## bare W(110), Mo(CO)6 adsorbed on a full inhibitor layer of benzenethiol (bound by PhSH → C6H5S* + ½ H2; 2.0 per nm²), less one molecule per cell,, 1.48 nm² cell
rev-vdW-DF2//r2SCAN+rVV10 results
remark: not checked against measurements; the adsorbed molecule has taken so much charge that it has all but reacted
energy change on adsorption of the intact molecule (negative if bound): -4.85 eV

## methyl-functionalized amorphous SiO$_2$ (model of SiOCH) with 2.8 Si-CH$_3$/nm² and 1.4 OH/nm², HCl adsorbed on a full inhibitor layer of acetic acid (bound by AcOH + OH* → C2H3O2* + H2O; 0.7 per nm²), 1.45 nm² cell
optB88-vdW//r2SCAN+rVV10 results
remark: r2SCAN+rVV10 missed its lab check on layers' densities and losses; one patch of a glass that a learned potential made; the slab may have a lower form
energy change on adsorption of the intact molecule (negative if bound): -0.42 eV